Calculated properties

We ran r2SCAN+U+rVV10 on CrBiKCl6 [C2/c, No. 15] and found that its μ_0M_s is 0.18 T.
When SnSc3Na3O8 [R-3m, No. 166] is calculated with hybrid DFT (HSE06), the calculated electronic band gap is 5.04 eV.